Computed values

Crystal & System & Functional & Remark & ΔE$_{seg}$ of Si from the film centre (favourable if < 0) [eV per Si] \\
\hline
free-standing (101) slab of tetragonal (P42/nmc) ZrO$_{2}$ with 6 cation layers & indexed on a 3.6 × 3.6 × 5.2 Å cell, with 2 H2O taken up on each face, doped with 1 Si for Zr per 45 Å² cell, dopants in the outermost cation layer & PBEsol on r²SCAN+rVV10 geometries & the same calculation in r2SCAN+rVV10 missed its lab check & -0.753 \\